First-principles data

Formula  Case  Method  Remark  Infrared intensity (per cell, field normal to the surface) [km/mol]
α-cristobalite SiO2(101) with 4.9 single silanols per nm²  band of the scissor of CH2 bonded to C and Mo (one mode per cell) at the reacting site after the step O-MoCl4* + AlEt3 → O-MoEtCl3* + AlEt2Cl (earlier: MoCl5 binds at O-H and loses Cl as HCl), 1.6 nm² cell  rev-vdW-DF2  not checked against measurements; the product may have lower forms  3.7
β-Si3N4(10-10) with 4.5 NH2 and 4.5 NH per nm²  band of the antisymmetric C-H stretch of CH3 bonded to Si (6 modes per cell) at the reacting site after the step N-H* + SiMe3(NMe2) → N-SiMe3* + HNMe2, 1.3 nm² cell  HSE06-D3(BJ)  not checked against measurements; the product may have lower forms  20